DFT results

rev-vdW-DF2//r²SCAN+rVV10 gives the etch step (*N)2(*NH)SiF + HF(g) → (*N)(*NH)SiF2 + *NH (HF breaking the Si-N back bond (to *N), with a neighbouring group of the surface as the proton's relay) on β-Si3N4(0001) with 6.0 NH2 and 6.0 NH per nm² (1.50 nm² cell) (remark: r2SCAN+rVV10 missed its lab check on barriers) a reaction barrier with respect to the adsorbed reactant of 2.14 eV, a relative energy of the transition state, with the separated reactants as zero of 1.40 eV and an activation energy of the reverse reaction of 1.17 eV.
rev-vdW-DF2//r²SCAN+rVV10 gives the etch step (*O)3Si(OH) + HF(g) → (*O)2SiF(OH) + *OH (HF breaking the Si-O back bond) on amorphous SiO₂ with an OH coverage of 4.1 nm⁻² (one Si at the site coordinated before the step to O at 1.59, 1.61, 1.64 and 1.65 Å, 1.45 nm² simulation cell) (remark: r2SCAN+rVV10 missed its lab check on barriers; a higher saddle may lie on the way; one patch of a glass that a learned potential made; one site of one small amorphous model; the surface is metastable, as it has a lower form) a reaction barrier with respect to the adsorbed reactant of 1.39 eV, a relative energy of the transition state, with the separated reactants as zero of 0.69 eV and an activation energy of the reverse reaction of 0.77 eV.